DFT results

Task: estimate the rev-vdW-DF2 result for the band of the O-H stretch of weakly hydrogen-bonded OH bonded to Si (the lower in wavenumber of 2 such; one mode per cell) at the reacting site before the step O-H* + HfCp(NMe2)3 → O-Hf(NMe2)3* + CpH on α-cristobalite SiO2(101) slab bearing 4.9 single silanols (≡Si-OH) per square nanometer of surface (1.6 nm² cell) (remark: such values missed their lab check in r2SCAN+rVV10).
Answer: harmonic frequency 3540 1/cm